We ran harmonic transition-state theory on RPBE//rev-vdW-DF2 on the bond-breaking step CO2* → CO* + O* on oxygen-precovered ruthenium (0001), 5.9 O nm⁻² (1.02 nm² of surface per periodic cell) (remark: the barrier may be too high, as the path starts above the reactants' lowest state; the reactant is unbound in this method, so this means little) and found that its decadic logarithm of the forward rate coefficient in s⁻¹ at 200 °C is -0.6, its decadic logarithm of the forward rate coefficient in s⁻¹ at 300 °C is 1.5 and its decadic logarithm of the forward rate coefficient in s⁻¹ at 400 °C is 3.0. When the elementary step CH3C(CH2)OH* + * → CH2C(CH2)OH* + H* on Cu(111) is calculated with harmonic transition-state theory on r2SCAN+rVV10//rev-vdW-DF2 (remark: the same calculation in rev-vdW-DF2 missed its lab check on barriers), the decadic logarithm of the forward rate coefficient in s⁻¹ at 200 °C is 2.5, the decadic logarithm of the forward rate coefficient in s⁻¹ at 300 °C is 4.2, the decadic logarithm of the forward rate coefficient in s⁻¹ at 400 °C is 5.4, the log10 of the reverse rate constant in s⁻¹ at 300 °C, per site at unit coverages is 6.0 and the log10 of the reactive uptake coefficient per gas-surface collision at T = 300 °C is -5.2. When CH3NH(ads) → CH3(ads) + NH(ads) on Mo(321) is calculated with harmonic transition-state theory on RPBE//rev-vdW-DF2, the decadic logarithm of the forward rate coefficient in s⁻¹ at 200 °C is -2.3, the decadic logarithm of the forward rate coefficient in s⁻¹ at 300 °C is 0.5, the decadic logarithm of the forward rate coefficient in s⁻¹ at 400 °C is 2.4 and the log10 of the reverse rate constant in s⁻¹ at 300 °C, per site at unit coverages is -7.6. We ran harmonic transition-state theory on r2SCAN+rVV10//rev-vdW-DF2 on the reaction BHN(C(CH3)(NCH3))(CH3)* → BN(C(CH3)(NCH3))(CH3)* + H* on Ir(111) (remark: the same calculation in rev-vdW-DF2 missed its lab check on barriers) and found that its decadic logarithm of the forward rate coefficient in s⁻¹ at 200 °C is 13.0, its decadic logarithm of the forward rate coefficient in s⁻¹ at 300 °C is 13.1, its decadic logarithm of the forward rate coefficient in s⁻¹ at 400 °C is 13.1 and its log10 of the reverse rate constant in s⁻¹ at 300 °C, per site at unit coverages is 6.8.